KYIn2Cl6 (space group R3), neutral In monovacancy (site 2 of 2), calculated in a cell of 30 atoms
functional: r2SCAN
total spin magnetic moment of the cell: 1 μB
highest spin moment of any atom: 0.400 μB

AlSCl (space group P21/m), neutral interstitial H atom, calculated in a cell of 48 atoms
functional: rMGGAC
total spin magnetic moment of the cell: 1 μB
highest spin moment of any atom: 0.282 μB

wolframite-type ScNbO4 (space group P2/c), substitutional Ge on the Nb site, 1/8 substitution
functional: PBEsol
total spin magnetic moment of the cell: 1 μB
highest spin moment of any atom: 0.224 μB

CuCoNiO4 (space group Imma), neutral Ni-on-Co antisite defect, calculated in a cell of 28 atoms
functional: r2SCAN+rVV10
total spin magnetic moment of the cell: 1 μB
highest spin moment of any atom: 0.738 μB

RaSrBr4 (space group R-3m), neutral Sr interstitial, 24-atom cell
functional: r2SCAN
remark: doubtful: the moment doesn't fit the electron count, so bands are partly filled on this k-mesh
total spin magnetic moment of the cell: 1.749 μB
highest spin moment of any atom: 0.258 μB

ordered In0.2Ga0.2Al0.6N (space group Imm2), neutral Al monovacancy (site 2 of 3), calculated in a cell of 50 atoms
functional: r2SCAN+D3(BJ)-ATM
total spin magnetic moment of the cell: 3 μB
highest spin moment of any atom: 0.540 μB

K2Na3AuO4 (space group C2/m), neutral K interstitial, calculated in a cell of 30 atoms
functional: vdW-DF2
total spin magnetic moment of the cell: 0.992 μB
highest spin moment of any atom: 0.383 μB

SrTeO4 (space group I41/a), neutral Te monovacancy, calculated in a cell of 24 atoms
functional: PBEsol
remark: doubtful: it relaxed to a cell whose proportions differ from the given one's by over 8%
total spin magnetic moment of the cell: 6 μB
highest spin moment of any atom: 1.257 μB

BaSi2 (space group Pnma), Br substituting for Si (site 1 of 3), 1 in 16
functional: PBEsol
remark: doubtful
total spin magnetic moment of the cell: 0.333 μB
highest spin moment of any atom: 0.032 μB

B8 MgTe, substitutional Cr on the Mg site, 1/24 substitution
functional: PBEsol+U
total spin magnetic moment of the cell: 4.002 μB
highest spin moment of any atom: 4.031 μB

PdFeCl4 (space group I-4), substitutional Al on the Fe site, 1/4 substitution
functional: r2SCAN+rVV10
total spin magnetic moment of the cell: 11 μB
highest spin moment of any atom: 3.702 μB

K3BAs2 (space group C2/c), substitutional Te on the As site, 1/8 substitution
functional: LC-ωPBE
total spin magnetic moment of the cell: 1 μB
highest spin moment of any atom: 0.239 μB

Bi2Al4O9 (space group Pbam), substitutional Cr on the Al site (4-fold site), 1/8 substitution
functional: r2SCAN
total spin magnetic moment of the cell: 3 μB
highest spin moment of any atom: 2.380 μB

ZrNbO4F (space group P2221), substitutional N on the O site (next to 1 Nb), 1/16 substitution
functional: r2SCAN+D3(BJ)-ATM
total spin magnetic moment of the cell: 1 μB
highest spin moment of any atom: 0.650 μB

ordered BaZr0.5Ti0.5O3 (space group Fm-3m), neutral Ti interstitial, calculated in a cell of 40 atoms
functional: r2SCAN+D3(BJ)-ATM
remark: doubtful: the moment doesn't fit the electron count, so bands are partly filled on this k-mesh
total spin magnetic moment of the cell: 3.116 μB
highest spin moment of any atom: 1.372 μB

CuAl2O4 (space group I41/amd), substitutional Mg on the Cu site, 1/4 substitution
functional: HSE06
total spin magnetic moment of the cell: 3 μB
highest spin moment of any atom: 0.823 μB

FrMnF3 (space group Pm-3m), substitutional Fe on the Mn site, 1/6 substitution
functional: PBEsol
total spin magnetic moment of the cell: 1 μB
highest spin moment of any atom: 4.336 μB

Li2CrO2F (space group P-3m1), substitutional Hg on the Li site, 1/8 substitution
functional: TASK
remark: not the ground state
total spin magnetic moment of the cell: 13 μB
highest spin moment of any atom: 3.169 μB

HfSn3O8 (space group Immm), neutral Sn monovacancy (site 1 of 2), calculated in a cell of 24 atoms
functional: r2SCAN
total spin magnetic moment of the cell: 4 μB
highest spin moment of any atom: 0.693 μB

In4Al2As5Sb (space group P3m1), neutral In-on-As antisite (site 1 of 5), 36-atom cell
functional: r2SCAN
remark: doubtful: the moment doesn't fit the electron count, so bands are partly filled on this k-mesh
total spin magnetic moment of the cell: 1.111 μB
highest spin moment of any atom: 0.166 μB

KNaWO2F4 (space group P4/nmm), substitutional N on the O site (site 1 of 2), with 25% nitrogen
functional: r2SCAN+D3(BJ)
total spin magnetic moment of the cell: 1 μB
highest spin moment of any atom: 0.523 μB

ordered AlP0.25As0.75 (space group Pmn21), substitutional Ti on the Al site (site 3 of 4), 1/16 substitution
functional: r2SCAN
total spin magnetic moment of the cell: 1 μB
highest spin moment of any atom: 0.827 μB

La2Hf3O9 (space group I23), substitutional vanadium on the Hf site, 1/6 substitution
functional: r2SCAN+D3(BJ)-ATM
total spin magnetic moment of the cell: 1 μB
highest spin moment of any atom: 0.815 μB

Ag2HPO4 (space group P3112), substitutional Ni on the Ag site (5-fold site), 1/6 substitution
functional: r2SCAN
remark: doubtful: the moment doesn't fit the electron count, so bands are partly filled on this k-mesh
total spin magnetic moment of the cell: 1.875 μB
highest spin moment of any atom: 1.666 μB